DFT results

Compound, Space group, Case, Functional, Remark, Result
S2 Sb2 Se1, "R3̄m, no. 166", -, r2SCAN+D3(BJ), -, lowest optical phonon frequency at Γ (imaginary shown as negative) 54.07 cm⁻¹
In1 Sb1 Te3, "R3m, no. 160", sheared by +1.5% between the [11̄00] and [0001] axes, rVV10, -, lowest optical phonon frequency at Γ (imaginary shown as negative) 37.01 cm⁻¹
C11b Cr2Al, I4/mmm, -1% uniaxial strain along [100], HSE06 hybrid DFT, -, lowest optical phonon frequency at Γ (imaginary shown as negative) 258.7 cm⁻¹
barium hexafluoroiridate(IV), "R3̄m, no. 166", under biaxial strain of +0.75% in the (112̄0) plane, r2SCAN meta-GGA, "doubtful: the cells may be in different spin or electronic states, so their differences needn't come from the stated change", lowest optical phonon frequency at Γ (imaginary shown as negative) -350.4 cm⁻¹
In1 O6 Sc1 Zn3, "R3m, no. 160", -, PET-MAD-S 1.6+D3(BJ) (machine-learned potential), -, lowest optical phonon frequency at Γ (imaginary shown as negative) 59.84 cm⁻¹
ordered Hf₀.₂₅Zr₀.₂₅Ti₀.₅N, "Pmmm, no. 47", -, DFT (PBEsol), -, lowest optical phonon frequency at Γ (imaginary shown as negative) 116.1 cm⁻¹; e-ph coupling constant 0.828; electron mean free path λ (300 K) 3.690 nm
La2 Mg1 O6 Sn1, "R3̄, no. 148", "+2.4% strain along the [0001] axis, no transverse cell relaxation", HISS, -, lowest optical phonon frequency at Γ (imaginary shown as negative) -56.53 cm⁻¹
AuPN2, I-42d, -, BLYP, -, lowest optical phonon frequency at Γ (imaginary shown as negative) 58.39 cm⁻¹